{"formula": "cubic ZnSnF6 (zinc hexafluorostannate)", "sg": "Fm-3m, No. 225", "xc": "MS1", "remark": "doubtful", "reciprocal of the direction-averaged inverse hole effective mass [mₑ]": 1.213}
{"formula": "monoclinic In5Cl2Br3", "sg": "C2/m, No. 12", "xc": "BEEF-vdW", "remark": "doubtful", "reciprocal of the direction-averaged inverse hole effective mass [mₑ]": 0.413}
{"formula": "tetragonal Ga4SiGeTe2", "sg": "I-4, No. 82", "xc": "r²SCAN", "reciprocal of the direction-averaged inverse hole effective mass [mₑ]": 0.136, "maximum phonon frequency at Γ (simulation cell) [1/cm]": 389.4, "mixing enthalpy with respect to I-42d Ga2SiTe and I-42d Ga2GeTe [meV per atom]": 0.413}
{"formula": "tetragonal CaPbMo2O8", "sg": "I-4, No. 82", "xc": "r²SCAN", "reciprocal of the direction-averaged inverse hole effective mass [mₑ]": 1.887, "maximum phonon frequency at Γ (simulation cell) [1/cm]": 890.9, "mixing enthalpy with respect to I41/a PbMoO4 and I41/a CaMoO4 [meV per atom]": 10.80}
{"formula": "Ca2BiI", "sg": "R-3m", "xc": "DFT-LDA", "reciprocal of the direction-averaged inverse hole effective mass [mₑ]": 0.330}
{"formula": "tetragonal NaSbTe2", "sg": "P4mm, No. 99", "xc": "r²SCAN", "remark": "doubtful: the gap is so narrow that the bands may be inverted", "reciprocal of the direction-averaged inverse hole effective mass [mₑ]": 0.065}
{"formula": "orthorhombic Cs4Ag2PAs", "sg": "Amm2, No. 38", "xc": "GGA-PBEsol", "reciprocal of the direction-averaged inverse hole effective mass [mₑ]": 0.928, "isotropic shear modulus μ (Hill approximation) [GPa]": 7.27, "Young's modulus (Voigt–Reuss–Hill average) [GPa]": 19.36, "Poisson's ratio (Hill)": 0.332, "longitudinal acoustic velocity (polycrystalline average) [km s⁻¹]": 2.357, "aggregate shear-wave velocity V_S [km s⁻¹]": 1.183}
{"formula": "orthorhombic Mg3HfZr2Ir3In3", "sg": "Imm2, No. 44", "xc": "r²SCAN", "remark": "doubtful", "reciprocal of the direction-averaged inverse hole effective mass [mₑ]": 0.545}
{"formula": "tetragonal LaAgTe2", "sg": "P-421m, No. 113", "xc": "r²SCAN", "remark": "doubtful", "reciprocal of the direction-averaged inverse hole effective mass [mₑ]": 0.516}
{"formula": "orthorhombic SnGeSi2O8", "sg": "Cmmm, No. 65", "xc": "GGA-PBEsol", "reciprocal of the direction-averaged inverse hole effective mass [mₑ]": 1.321, "isotropic shear modulus μ (Hill approximation) [GPa]": 145.2, "Young's modulus (Voigt–Reuss–Hill average) [GPa]": 364.9, "Poisson's ratio (Hill)": 0.257, "longitudinal acoustic velocity (polycrystalline average) [km s⁻¹]": 8.901}
{"formula": "orthorhombic BaSrZn2O4", "sg": "Pmn21, No. 31", "xc": "DFT-LDA", "remark": "doubtful", "reciprocal of the direction-averaged inverse hole effective mass [mₑ]": 1.555}
{"formula": "orthorhombic K2Ag2TiSe4", "sg": "C222, No. 21", "xc": "GGA-PBEsol", "remark": "doubtful", "reciprocal of the direction-averaged inverse hole effective mass [mₑ]": 0.663}
{"formula": "wolframite-type gallium niobate", "xc": "optPBE-vdW", "remark": "doubtful", "reciprocal of the direction-averaged inverse hole effective mass [mₑ]": 2.221}
{"formula": "monoclinic MgHgZn2Te3Se", "sg": "Cm, No. 8", "xc": "r²SCAN", "reciprocal of the direction-averaged inverse hole effective mass [mₑ]": 0.266, "maximum phonon frequency at Γ (simulation cell) [1/cm]": 287.1, "mixing enthalpy with respect to I-42m MgHgZn2Se4 and I-42m MgHgZn2Te4 [meV per atom]": 8.681}
{"formula": "VCdI4", "sg": "C2/m", "xc": "vdW-DF2", "reciprocal of the direction-averaged inverse hole effective mass [mₑ]": 2.054, "maximum site-projected spin moment [μB]": 2.601}
{"formula": "Cs4H4S2TeSe", "sg": "Cm", "xc": "BLYP", "remark": "doubtful", "reciprocal of the direction-averaged inverse hole effective mass [mₑ]": 1.084}
{"formula": "rhombohedral AsSb3STe5", "sg": "R3m, No. 160", "xc": "r2SCAN+rVV10", "reciprocal of the direction-averaged inverse hole effective mass [mₑ]": 0.142}
{"formula": "monoclinic Cs3Rb5S4", "sg": "Pm, No. 6", "xc": "r²SCAN", "remark": "doubtful", "reciprocal of the direction-averaged inverse hole effective mass [mₑ]": 2.872}
{"formula": "rhombohedral CaZn3O4", "sg": "R3m, No. 160", "xc": "mBJ", "reciprocal of the direction-averaged inverse hole effective mass [mₑ]": 1.492}
{"formula": "tetragonal PbTa2O6 (lead metatantalate)", "sg": "P4/mmm, No. 123", "xc": "r²SCAN", "remark": "doubtful", "reciprocal of the direction-averaged inverse hole effective mass [mₑ]": 1.017}
{"formula": "orthorhombic InAl2As3", "sg": "Pmn21, No. 31", "xc": "r2SCAN+D3(BJ)", "reciprocal of the direction-averaged inverse hole effective mass [mₑ]": 0.362}
{"formula": "monoclinic K2Al2Se3Te", "sg": "C2, No. 5", "xc": "rMGGAC", "reciprocal of the direction-averaged inverse hole effective mass [mₑ]": 0.888}
{"formula": "orthorhombic Li2SOH2", "sg": "Pmn21, No. 31", "xc": "GGA-PBEsol", "reciprocal of the direction-averaged inverse hole effective mass [mₑ]": 0.845, "isotropic shear modulus μ (Hill approximation) [GPa]": 11.68, "Young's modulus (Voigt–Reuss–Hill average) [GPa]": 31.29, "mixing enthalpy with respect to Ama2 LiOH and Ama2 LiSH [meV per atom]": 22.55, "Poisson's ratio (Hill)": 0.340, "longitudinal acoustic velocity (polycrystalline average) [km s⁻¹]": 5.405}
{"formula": "trigonal BeZn2S2Se", "sg": "P3m1, No. 156", "xc": "M11-L", "reciprocal of the direction-averaged inverse hole effective mass [mₑ]": 0.453}
{"formula": "CsRbGaInO4", "sg": "P2/m", "xc": "mTASK", "remark": "doubtful", "reciprocal of the direction-averaged inverse hole effective mass [mₑ]": 1.437}
{"formula": "PbHg2S3", "sg": "Cc", "xc": "SOGGA", "reciprocal of the direction-averaged inverse hole effective mass [mₑ]": 0.954}
{"formula": "trigonal Al3As2P", "sg": "P3m1, No. 156", "xc": "TASK", "reciprocal of the direction-averaged inverse hole effective mass [mₑ]": 0.338}
{"formula": "monoclinic In2Ga2TeSe2S", "sg": "Cm, No. 8", "xc": "rVV10", "remark": "doubtful: the gap is so narrow that the bands may be inverted", "reciprocal of the direction-averaged inverse hole effective mass [mₑ]": 0.258}
{"formula": "monoclinic Sr2AlGeP", "sg": "P21/m, No. 11", "xc": "HLE17", "remark": "doubtful", "reciprocal of the direction-averaged inverse hole effective mass [mₑ]": 0.257}
{"formula": "tetragonal Cu2AlBSe4", "sg": "I-4, No. 82", "xc": "vdW-DF3-opt1", "reciprocal of the direction-averaged inverse hole effective mass [mₑ]": 0.386}
{"formula": "tetragonal LiCa2AsO", "sg": "P4/mmm, No. 123", "xc": "r2SCAN+D3(BJ)", "reciprocal of the direction-averaged inverse hole effective mass [mₑ]": 0.193}
{"formula": "monoclinic Cu2Al2SeSTe2", "sg": "C2, No. 5", "xc": "GGA-PBEsol", "reciprocal of the direction-averaged inverse hole effective mass [mₑ]": 0.303, "maximum phonon frequency at Γ (simulation cell) [1/cm]": 379.9, "mixing enthalpy with respect to I212121 CuAlSTe and I212121 CuAlSeTe [meV per atom]": -1.791, "isotropic shear modulus μ (Hill approximation) [GPa]": 27.91, "Young's modulus (Voigt–Reuss–Hill average) [GPa]": 73.54, "Poisson's ratio (Hill)": 0.317}